Computed values

ordered Zr0.5Ti0.5O2 (R-3m, no. 166) | r2SCAN | volume: 10.1 Å³ per atom
Cr4Fe (I4/m, no. 87) | MEAM (force field) | shear modulus (Hill average): 102.4 GPa | Young's modulus (Hill average): 260.4 GPa | elastic constant C11: 322.7 GPa | elastic constant C12: 123.0 GPa | elastic constant C13: 123.7 GPa | elastic constant C33: 327.1 GPa
WC-type tantalum monocarbide | OFR2 | density of states within about 0.2 eV of the Fermi level: 0.838 states/eV per atom | mean Fermi velocity: 3.651 10⁵ m/s
ZrHf2PtS8 (P3m1, no. 156) | r²SCAN+rVV10 | lattice constant a: 3.613 Å | lattice constant c: 22.81 Å | density: 5.795 g/cm³ | mean distance to the nearest neighbour: 2.507 Å
potassium hexafluoroantimonate(V) (R-3, no. 148) | HISS | calculated smallest direct gap: 9.117 eV | hole mass (harmonic mean over directions): 5.357 m_e | shear modulus (Hill average): 5.46 GPa | Young's modulus (Hill average): 14.29 GPa | elastic constant C11: 22.52 GPa | elastic constant C12: 11.80 GPa
chalcopyrite silver aluminum disulfide | r2SCAN | transverse speed of sound in a polycrystal: 2.292 km/s | elastic Debye temperature: 278.1 K
RbSc2TlSe4 (P-6m2, no. 187), using the RbY2TlSe4 cell parameters | HSE06 | calculated band gap: 2.12 eV
CsAgCdSe2 (I-4m2, no. 119), using the CsAgCdTe2 cell parameters | PBEsol | calculated band gap: 0.59 eV
PtCu3 (P4/nmm, no. 129), (001) in-plane biaxial strain of +1.2% | r2SCAN | volume: 12.5 Å³ per atom
hcp copper | GFN1-xTB (tight binding) | lowest optical phonon at the zone centre (negative if imaginary): 66.40 cm⁻¹
Co2Ru4Ni6Cu3 (C2/m, no. 12) | PBEsol+DMFT | largest lasting moment of a d shell in the paramagnet: 0.464 μB | largest instantaneous moment of a d shell: 1.553 μB | mass enhancement of the quasiparticles: 1.671
Ag2SiS3 (Cmc2_1, no. 36) | r2SCAN | formation energy: -0.47 eV per atom
Au2InGa2 (P6_3/mmc, no. 194) | r2SCAN | density of states within about 0.2 eV of the Fermi level: 0.312 states/eV per atom
Ta5WRu6 (Immm, no. 71) | SevenNet-l3i5 (machine-learned potential) | formation energy: -0.30 eV per atom
Al2GeSe (I-42d, no. 122), under an applied pressure of 4 GPa | HSE06 | volume: 22.4 Å³ per atom
Li2SnSTe2 (P3m1) | PBEsol | density of states within about 0.2 eV of the Fermi level: 0.503 states/eV per atom